Simulation summary

When the reaction Si-H* + GeCl4 → Si-Cl* + GeHCl3 on dimerized (100) face of Si0.5Ge0.5 (2×1 reconstruction, every dimer atom singly H-terminated) (1.22 nm² surface unit cell) is calculated with optB88-vdW//r2SCAN+rVV10 (remark: r2SCAN+rVV10 missed its lab check on barriers; one random arrangement of the alloy), the transition-state energy relative to the adsorbed state is 1.16 eV and the ΔE_TS (vs. separated reactants) is 0.69 eV.
We ran HSE06-D3(BJ)//r2SCAN+rVV10 on the reaction O-[C5H10F3Si]* + Ru(EtCp)2 → O-Ru(EtCp)* + [C5H10F3Si]EtCp (Ru(EtCp)2 = bis(ethylcyclopentadienyl)ruthenium) at a full inhibitor layer of (dimethylamino)dimethyl(3,3,3-trifluoropropyl)silane (bound by SiMe2(C2H4CF3)(NMe2) + H* → SiC5H10F3* + C2H7N; 2.1 per nm²), less one molecule per cell, on amorphous SiO2 with 4.1 OH per nm² (1.45 nm² cell) (remark: not checked against measurements; a higher saddle may lie on the way; an unconfirmed saddle; one patch of a glass that a learned potential made; the slab has a lower form) and found that its ΔE_TS (vs. separated reactants) is 2.89 eV and its transition-state energy relative to the adsorbed state is 4.09 eV.
We ran transition-state theory on r2SCAN+rVV10 on the reaction O-H* + GaMe3 → O-GaMe2* + CH4 (GaMe3 = trimethylgallium) at a full inhibitor layer of butanethiol (bound by BuSH + OH* → C4H9S* + H2O; 3.3 per nm²) on amorphous HfO2 with 6.7 OH per nm² (1.19 nm² cell, gas at 10 Pa) (remark: not checked against measurements; one patch of a glass that a learned potential made; with estimated vibrations) and found that its log10 k in s⁻¹ for the product desorption step at 250 °C is 11.4 and its log10 of the reactive sticking coefficient at 250 °C is -7.9.
We ran r2SCAN+rVV10 on the reaction [C8H20NSi]* + Ru(EtCp)2 → EtCp* + [C8H20NSi]Ru(EtCp)* (Ru(EtCp)2 = bis(ethylcyclopentadienyl)ruthenium) at a full inhibitor layer of (tert-butyl)(dimethylamino)dimethylsilane (bound by SiMe2(tBu)(NMe2) → SiC8H20N* + ½ H2; 1.9 per nm²) on clean (0001) facet of Ru (1.57 nm² surface unit cell) (remark: not checked against measurements; from a constrained structure, not a true saddle) and found that its ΔE_TS (vs. separated reactants) is 5.14 eV and its transition-state energy relative to the adsorbed state is 6.00 eV.
We ran ωB97M-V//r2SCAN+rVV10 on the reaction Hf(OtBu)4 → Hf(OtBu)3* + OtBu* (Hf(OtBu)4 = tetrakis(tert-butoxo)hafnium) on a-Al2O3 (F coverage: 7.2 nm⁻²) (2.22 nm² surface unit cell) (remark: r2SCAN+rVV10 missed its lab check on barriers; a higher saddle may lie on the way; an unconfirmed saddle; one patch of a glass that a learned potential made; the slab has a lower form) and found that its ΔE_TS (vs. separated reactants) is -2.74 eV.
When tetrakis(dimethylamido)hafnium adsorbed on a full inhibitor layer of butylphosphonic acid (bound by BuPO3H2 + OH* → PC4H10O3* + H2O; 3.4 per nm²) on amorphous MoO3 slab with a surface OH density of 4.1 per nm², modeling the native oxide on molybdenum (1.46 nm² surface unit cell, gas-phase pressure of 10 Pa) is calculated with transition-state theory on HSE06-D3(BJ)//r2SCAN+rVV10 (remark: not checked against measurements; its electronic state is in doubt; one patch of a glass that a learned potential made; with estimated vibrations), the log10(equilibrium coverage) of the molecularly adsorbed species at 250 °C, as a fraction of sites and with reactions neglected is -6.5.
When the reaction [C4H9S]* + GaCl3 → Cl* + [C4H9S]GaCl2 at a full inhibitor layer of butanethiol (bound by BuSH → C4H9S* + ½ H2; 5.6 per nm²) on clean TiN(100) (1.78 nm² surface unit cell) is calculated with rev-vdW-DF2//r2SCAN+rVV10 (remark: not checked against measurements; from a constrained structure, not a true saddle; the reference layer relaxed to a lower form; the top may be a constrained point on the way into the layer), the ΔE_TS (vs. separated reactants) is 1.19 eV.
When the reaction Mo(cht)(CO)2* + H2 → Mo(cht)(CO)(H2)* + CO on AlN(0001), with NH2 on three in four of the top Al atoms and NH3 on the rest, carrying the product of Mo(cht)(CO)3 → Mo(cht)(CO)2* + CO (1.00 nm² surface unit cell) is calculated with rev-vdW-DF2//r2SCAN+rVV10 (remark: not checked against measurements; the ligand could probably leave far faster unaided; the polar slab has an unscreened field), the transition-state energy relative to the adsorbed state is 2.02 eV and the ΔE_TS (vs. separated reactants) is 1.93 eV.
We ran r2SCAN+rVV10 on a full inhibitor layer of aniline (bound by aniline + OH* → C6H6N* + H2O) on GaN(0001) slab in which three of every four top gallium atoms carry OH and the fourth carries H2O (supercell area 1.05 nm², surface density 2.9 molecules per nm²) (remark: sensitive to the site; some protons have moved; the slab has a lower form; this layer may not form) and found that its widest opening diameter with the most weakly bound molecule removed is 5.5 Å, its van der Waals surface coverage is 0.71, its maximum opening diameter is 3.7 Å and its mean molecular height above the surface, measured to the topmost atom is 5.0 Å.
When the reaction N-H* + Ru(tmm)(CO)3 → N-Ru(CO)3(tmm·H)* (Ru(tmm)(CO)3 = tricarbonyl(trimethylenemethane)ruthenium) on β-Si3N4(0001) with 6.0 Si-H and 6.0 NH per nm² (1.50 nm² cell) is calculated with HSE06-D3(BJ)//r2SCAN+rVV10 (remark: r2SCAN+rVV10 missed its lab check on barriers), the transition-state energy relative to the adsorbed state is 2.83 eV and the ΔE_TS (vs. separated reactants) is 2.20 eV.
We ran transition-state theory on rev-vdW-DF2//r2SCAN+rVV10 on the reaction Mo(cht)(CO)3 → C10H7MoO3* + H* (by C-H scission; Mo(cht)(CO)3 = tricarbonyl(cycloheptatriene)molybdenum) at a full inhibitor layer of 3-hexyne (bound by hexyne → C6H9* + ½ H2; 3.4 per nm²) on clean (110) facet of W (1.48 nm² surface unit cell, gas-phase pressure of 10 Pa) (remark: not checked against measurements; assumes that the H is carried off; from a constrained structure, not a true saddle; the top may be a constrained point on the way into the layer; with estimated vibrations) and found that its log₁₀ of the net reaction rate per surface site (s⁻¹) at 150 °C, side reactions ignored is -33.3, its log₁₀ of the net reaction rate per surface site (s⁻¹) at 250 °C, side reactions ignored is -27.8 and its log₁₀ of the net reaction rate per surface site (s⁻¹) at 350 °C, side reactions ignored is -24.1.
We ran r2SCAN+rVV10 on tris(acetylacetonato)ruthenium adsorbed on hydroxylated m-ZrO2(-111) surface (4.5 bridging OH/nm²) (1.33 nm² surface unit cell) (remark: a lower, reacted state exists) and found that its μ_cell(after adsorption) − μ_cell(before adsorption), positive for the positive end outward is 0.34 e Å, its zero-point energy (ZPE) contribution to the adsorption energy is 0.04 eV and its molar entropy of adsorption (harmonic) at 250 °C and 1 bar is -245 J/(mol K).
When the reaction O-H* + Ru(chd)(CO)3 → O-Ru(CO)3(chd·H)* (Ru(chd)(CO)3 = tricarbonyl(1,3-cyclohexadiene)ruthenium) on model Ru native oxide: disordered RuO2 overlayer on Ru(0001), 3.8 OH per nm² (1.57 nm² surface unit cell) is calculated with rev-vdW-DF2//r2SCAN+rVV10 (remark: r2SCAN+rVV10 missed its lab check on barriers; a lower, reacted state exists; its electronic state is in doubt; one patch of a glass that a learned potential made; other bonds change too), the transition-state energy relative to the adsorbed state is 1.21 eV.
We ran rev-vdW-DF2//r2SCAN+rVV10 on H2 adsorbed on O-MoOCl3*-bearing amorphous WO3 surface (4.1 OH per nm², representing native WOx) formed by O-H* + MoOCl4 → O-MoOCl3* + HCl (1.46 nm² surface unit cell) (remark: not checked against measurements; one patch of a glass that a learned potential made; the precursor's own reaction is doubtful; the reference surface relaxed to a lower form) and found that its molecular ΔE_ads (negative for binding) is -0.11 eV.
When the initial uptake of bis(acetylacetonato)dioxomolybdenum with no inhibitor on Si(100)-(2×1), with one H on each dimer atom versus amorphous Si3N4 with 4.3 NH2 and 4.3 NH per nm² (precursor at 10 Pa) is calculated with transition-state theory on rev-vdW-DF2//r2SCAN+rVV10 (no better than guessing on published processes) (remark: this method missed its lab check on sticking probabilities; first steps on ideal surfaces, not a film's selectivity; one patch of a glass that a learned potential made; the limits are for a further step that takes 1 s or no time; the slab has a lower form; this approach missed its lab check on selectivity; uptake on Si3N4 may be too low), the lower limit of the log10 uptake rate ratio (H-terminated Si/Si3N4) at 250 °C is -2.9, the lower limit of the log10 uptake rate ratio (H-terminated Si/Si3N4) at 350 °C is -4.4, the upper limit on the base-10 logarithm of the ratio of precursor uptake rates on hydrogen-passivated silicon versus Si3N4 at 250 °C is -1.6 and the upper limit on the base-10 logarithm of the ratio of precursor uptake rates on hydrogen-passivated silicon versus Si3N4 at 350 °C is -1.3.
We ran transition-state theory on rev-vdW-DF2//r2SCAN+rVV10 on the reaction [C6H4N3]* + Ru(tmm)(CO)3 → [C6H4N3]Ru(tmm)(CO)2* + CO (Ru(tmm)(CO)3 = tricarbonyl(trimethylenemethane)ruthenium) at a full inhibitor layer of benzotriazole (bound by benzotriazole → C6H4N3* + ½ H2; 4.7 per nm²), less one molecule per cell, on clean (111) facet of Cu (1.48 nm² surface unit cell, gas-phase pressure of 10 Pa) (remark: not checked against measurements; with estimated vibrations) and found that its log10[k(250 °C)/s⁻¹] for the adsorbed precursor state reacting is -10.0, its log10 k in s⁻¹ for the product desorption step at 250 °C is 7.7 and its log10 of the reactive sticking coefficient at 250 °C is -24.2.
We ran optB88-vdW//r2SCAN+rVV10 on tricarbonyl(trimethylenemethane)ruthenium adsorbed on a full inhibitor layer of butanethiol (bound by BuSH → C4H9S* + H*; 4.4 per nm²) on bare NiSi(010), in the setting Pnma, whose b is the shortest axis (1.13 nm² cell) (remark: not checked against measurements; the slab has a lower form) and found that its molecular ΔE_ads (negative for binding) is -0.76 eV.
We ran transition-state theory on optB88-vdW//r2SCAN+rVV10 on the reaction C2H5O* + H2O → EtOH + OH* at a full inhibitor layer of ethanol (bound by EtOH → C2H5O* + ½ H2; 4.2 per nm²) on clean (111) facet of Pt (1.67 nm² surface unit cell, gas-phase pressure of 10 Pa) (remark: r2SCAN+rVV10 missed its lab check on layers' densities and losses; other bonds change too; the loss may only thin the layer) and found that its log₁₀ of the net reaction rate per surface site (s⁻¹) at 150 °C, side reactions ignored is -6.8, its log₁₀ of the net reaction rate per surface site (s⁻¹) at 250 °C, side reactions ignored is -5.2, its log₁₀ of the net reaction rate per surface site (s⁻¹) at 350 °C, side reactions ignored is -4.1 and its log₁₀ of the net reaction rate per surface site (s⁻¹) at 450 °C, side reactions ignored is -3.3.
We ran transition-state theory on r2SCAN+rVV10 on the reaction MoCl5 → MoCl4* + Cl* at a full inhibitor layer of ethanol (bound by EtOH → C2H5O* + H*; 5.1 per nm²), less one molecule per cell, on bare C54-TiSi2(001) slab (1.57 nm² surface unit cell, gas-phase pressure of 10 Pa) (remark: not checked against measurements; from a constrained structure, not a true saddle; the inhibitors move aside, over an unknown barrier; the slab has a lower form; the top may be a constrained point on the way into the layer; with estimated vibrations) and found that its log₁₀ of the net reaction rate per surface site (s⁻¹) at 250 °C, side reactions ignored is 0.1, its log₁₀ of the net reaction rate per surface site (s⁻¹) at 400 °C, side reactions ignored is 3.0 and its log₁₀ of the net reaction rate per surface site (s⁻¹) at 550 °C, side reactions ignored is 3.6.
When Mo(CO)6 adsorbed on clean (111) facet of Ir (1.02 nm² surface unit cell) is calculated with rev-vdW-DF2//r2SCAN+rVV10 (remark: this method missed its lab check on desorption), the molecular ΔE_ads (negative for binding) is -0.34 eV.
When the reaction Ru(tmm)(CO)3 → Ru(tmm)(CO)2* + CO* (Ru(tmm)(CO)3 = tricarbonyl(trimethylenemethane)ruthenium) on bare (001) surface of tetragonal β-Mo2N-type W2N (1.46 nm² surface unit cell) is calculated with r2SCAN+rVV10 (remark: this method missed its lab check on barriers; an unconfirmed saddle; the saddle may be that of another motion; the slab has a lower form), the ΔE_TS (vs. separated reactants) is -4.52 eV.
When MoO2Cl2 adsorbed on a full inhibitor layer of butylphosphonic acid (bound by BuPO3H2 → PC4H10O3* + ½ H2; 5.4 per nm²), less one molecule per cell, on clean (0001) facet of Co (1.47 nm² surface unit cell) is calculated with transition-state theory on optB88-vdW//r2SCAN+rVV10 (remark: not checked against measurements; it binds more strongly between the inhibitors; rates may be too high at low temperature; with estimated vibrations), the Arrhenius activation energy of molecular desorption at 400 °C is 0.76 eV, the base-10 logarithm of the rate constant for desorption of the intact molecule in s⁻¹ at 250 °C is 9.1, the base-10 logarithm of the rate constant for desorption of the intact molecule in s⁻¹ at 400 °C is 10.7 and the base-10 logarithm of the rate constant for desorption of the intact molecule in s⁻¹ at 550 °C is 11.8.
When the reaction O-H* + Ru(EtCp)2 → O-Ru(EtCp)* + EtCpH (Ru(EtCp)2 = bis(ethylcyclopentadienyl)ruthenium) at a full inhibitor layer of (dimethylamino)trimethylsilane (bound by SiMe3(NMe2) + H* → SiC3H9* + C2H7N; 2.8 per nm²), less one molecule per cell, on ZnO(0001) (wurtzite, hydroxylated, bridging OH 5.6/nm²) (1.44 nm² surface unit cell) is calculated with optB88-vdW//r2SCAN+rVV10 (remark: not checked against measurements; an unconfirmed saddle; the polar slab has an unscreened field), the ΔE_TS (vs. separated reactants) is 1.18 eV, the transition-state energy relative to the adsorbed state is 2.39 eV and the inhibitor-induced shift in transition-state energy (inhibited minus uninhibited surface, each at its best site) is 0.58 eV.
We ran rev-vdW-DF2//r2SCAN+rVV10 on the reaction Si-H* + HfCp(NMe2)3 → Si-Hf(C5H5)(NMe2)2* + HNMe2 (HfCp(NMe2)3 = (cyclopentadienyl)tris(dimethylamido)hafnium) on Si(100)(2×1) saturated with one NH2/H pair per dimer (all NH2 on one side of the row) (1.18 nm² surface unit cell) (remark: r2SCAN+rVV10 missed its lab check on barriers; a lower path may exist) and found that its transition-state energy relative to the adsorbed state is 0.84 eV and its ΔE_TS (vs. separated reactants) is 0.18 eV.